DFT results

r²SCAN+rVV10 gives an unsupported 8-cation-layer (110) slab cleaved from ferroelectric o-ZrO2 (Pca21) (bulk P along [001], 1 surface oxygen per face per 37 Å² cell replaced, each by 2 chlorine atoms) (remark: not checked against measurements) a surface stress along the cell's 5.08 Å edge (positive if tensile) of -1.39 N/m, a surface stress perpendicular to the cell's 5.08 Å edge (positive if tensile) of 0.37 N/m and a magnitude of the shear surface stress along the cell's 5.08 Å edge of 0.00 N/m.